| Formula | Space group | System | Functional | one-shot GW gap E_g to which the spectrum is adjusted [eV] |
|---|---|---|---|---|
| Sr2BN2Cl | Pnma | gap: G0W0, wavelength: 589, thickness: 500 | G0W0 from r²SCAN | 4.72 |